Computed values

* Br3NbTe (P2/c, #13), neutral point defect Cu(i), relative to the pure elements, supercell of 40 atoms: r²SCAN+D3(BJ) E_f 0.88 eV
* AlC2MoNb2 (P3m1, #156), neutral point defect V(Al) (next to 6 Al, 3 Mo and 3 Nb), relative to the pure elements, supercell of 48 atoms: SevenNet-0 (machine-learned potential) E_f 2.52 eV
* TlSe-type InKS2, neutral point defect H(i), relative to the pure elements, supercell of 32 atoms: PET-OMat-S (machine-learned potential) E_f 1.13 eV
* CHf2Sb (P63/mmc, #194), neutral point defect Hf(Sb), relative to the pure elements, supercell of 32 atoms: SevenNet-0 (machine-learned potential) E_f 1.46 eV
* HfSe2Te2Ti (P-3m1, #164), neutral point defect Se(Te), relative to the pure elements, supercell of 54 atoms: r²SCAN+D3(BJ) E_f -0.90 eV
* S3Se2TeZn6 (Cm, #8), neutral point defect V(Zn) (next to 1 S, 1 Se and 2 Te), relative to the pure elements, supercell of 36 atoms: HSE06 hybrid DFT E_f 2.56 eV
* MgPb2S2Se (P-3m1, #164), neutral point defect Pb(S), relative to the pure elements, supercell of 24 atoms: DFT (PBEsol) E_f 3.73 eV
* Nb3MoCo8 (P3m1), neutral N interstitial, 36-atom cell, from the pure elements: DFT (PBEsol) E_f -0.32 eV